Compound; Symmetry; System; experiment; Theory; Result
Sr2Hg2FeO5; R-3m; -; -; r²SCAN+U; magnetic moment per atom 0.00 μB per atom
TiPtBe; Pnma; -; -; r²SCAN; magnetic moment per atom 0.00 μB per atom
LiSiBO4; C2221; -; -; r²SCAN; "density 2.75 g/cc; cohesive energy 6.15 eV atom⁻¹"
AlW3N6; C2/m; -; -; r²SCAN; V/N 9.6 Å3/atom
Cs2LiLuF6; Fm-3m; -; -; r²SCAN+rVV10; "density 5.70 g/cc; cohesive energy 4.91 eV atom⁻¹"
MgTiSeCl3; P3m1; bands: r2scan; -; r²SCAN; "frontier d-band width W 1.41 eV; t_max (frontier d bands) 0.274 eV; dimensionality of the strong-hopping network 2; energy spread of the frontier d-orbital levels 0.15 eV"
spinel manganese chromite; -; -; density = 4.97 g/cm³ (spinel); r²SCAN; "density 4.97 g/cc; energy above the convex hull of competing phases -45 meV/atom; cohesive energy 5.43 eV atom⁻¹"
iron trialuminide; P63/mmc; -; FeAl3 (C2/m): formation enthalpy = -112.1 kJ/mol (298 K); r²SCAN; formation energy per atom -0.20 eV atom⁻¹
CsAlTiO4; R-3m; -; -; r²SCAN+U; formation energy per atom -3.04 eV atom⁻¹
EuCo2Al9; P6/mmm; -; -; r²SCAN; "density 4.14 g/cc; energy above the convex hull of competing phases -33 meV/atom; cohesive energy 4.07 eV atom⁻¹; DOS at EF 0.16 per eV per atom"
La2FeMoO8; I-4; -; -; r²SCAN+U; V/N 13.8 Å3/atom
TiNb2B4; Immm; -; -; GGA-PBE; bulk modulus K 261 GPa